First-principles data

compound; space group; system; theory; result
In5Zn2Zr4; P2/m, monoclinic; -; r²SCAN+rVV10; "work of adhesion W_ad on GaN(10−10) (r2SCAN+rVV10) 2.30 J/m²; ratio of work of adhesion to work of cohesion for the interface with GaN(10−10) (DFT, r2SCAN+rVV10) 0.73"
In3CdZr2; Cmmm, orthorhombic; -; r²SCAN+rVV10; "work of adhesion W_ad on GaN(10−10) (r2SCAN+rVV10) 2.28 J/m²; interface energy γ_int on GaN(10−10) from r²SCAN+rVV10 1.13 J/m²; ratio of work of adhesion to work of cohesion for the interface with GaN(10−10) (DFT, r2SCAN+rVV10) 0.86"
InMoZr2; P4/mmm, tetragonal; partner: GaN(10-10), face: (1 1 0); r²SCAN+rVV10; "work of adhesion W_ad on GaN(10−10) (r2SCAN+rVV10) 3.14 J/m²; ratio of work of adhesion to work of cohesion for the interface with GaN(10−10) (DFT, r2SCAN+rVV10) 0.75; interface energy γ_int on GaN(10−10) from r²SCAN+rVV10 1.03 J/m²"